| Crystal | Case | Functional | Remark | 300 K lattice thermal conductivity k⊥c [W m⁻¹ K⁻¹] | Lattice contribution to the thermal conductivity in the c direction at room temperature [W m⁻¹ K⁻¹] |
|---|---|---|---|---|---|
| 4H-carborundum | Si-site Au, 4H phase, 1×10²⁰ defects/cm³ on Si h sites, -1 charge state, spin moment 2 μB each, excluding scattering by free carriers | r²SCAN + T-matrix and Boltzmann transport | this method missed its lab check on dopants that give free carriers; the defect's scattering is probably a little low; leaves out scattering by the defect's spin or reorientation; the force constants are rough; sensitive to a small gap between the defect's levels | 87.2 | 88.1 |